Simulation summary

At the vdW-DF-C09 level, NaCuMnSe2 (P3m1, trigonal) shows a max. atomic spin moment ms of 4.380 μ_B.
According to DFT (r2SCAN), La2FeRuAl6 (P4/mmm) (2 + 2 superlattice) has a near-Fermi-level density of states (DOS, window half-width ≈ 0.4 eV) of 0.320 states/eV per atom.
According to r²SCAN+SOC, Mg2Ag3Hg (P-3m1, trigonal) has a near-Fermi-level density of states (DOS, window half-width ≈ 0.4 eV) of 0.251 states/eV per atom.
At the vdW-DF-cx level, HfZrNi2Cu2Al2 (P3m1) (1 + 1 superlattice) shows a near-Fermi-level density of states (DOS, window half-width ≈ 0.4 eV) of 0.506 states/eV per atom.
According to DFT (r2SCAN), Hg5ZnS2Te4 (P3m1, trigonal) has a volume of 31.1 Å³/atom.
At the DFT-PBEsol level, Cu3Ag3Al2 (Pmm2, orthorhombic) ((1,1) superlattice) shows a volume of 14.2 Å³/atom.
At the hybrid DFT (HSE06) level, Co6NiPt (P4/mmm, tetragonal) ((2,2) superlattice) shows a magnetic moment of 1.56 μ_B/atom.
At the r²SCAN+D3(BJ) level, InHS (P-1) shows a ΔEf of -0.48 eV atom⁻¹.
At the DFT-PBEsol level, CeSnO4 (P4/nmm, tetragonal) ((2,2) superlattice) shows a ΔEf of -2.44 eV atom⁻¹.
According to LAK, Cs2LaReN4 (I-4, tetragonal) (remark: doubtful: it includes the strain energy of another functional's geometry) has a ΔEf of -0.83 eV atom⁻¹.
According to rVV10, FeCoPt6 (Fm-3m, cubic) ((1,1) superlattice) has a magnetic moment of 0.90 μ_B/atom.
According to DFT (r2SCAN), Sc6Ru4FeCo (Pmma, orthorhombic) ((2,2) superlattice) has a near-Fermi-level density of states (DOS, window half-width ≈ 0.4 eV) of 0.663 states/eV per atom, a spin polarisation near the Fermi level of -29.23 % and a max. atomic spin moment ms of 2.690 μ_B.